formula & system & theory & remark & free-surface minus interface segregation energy per solute atom (Rice-Wang, negative = embrittling), with the most stable site on either fracture surface [eV] \\
\hline
Ge at the Cu Σ3 (112)[1-10] symmetric tilt GB (fcc) & solute coverage of one atom per 0.63 nm² & PBEsol & only its sign in r2SCAN was checked against measurements & -0.73 \\